Simulation summary

With PBEsol+SOC, we obtain for the (0001) face of CoNi2 (P-3m1) (12.0 Å thin film) a net magnetic moment μ of 1.0 μ_B/atom. With r2SCAN+rVV10, we obtain for the (010) face of Co2Pt6Ni (Fmmm) (22.5 Å thin film) a net magnetic moment μ of 0.8 μ_B/atom.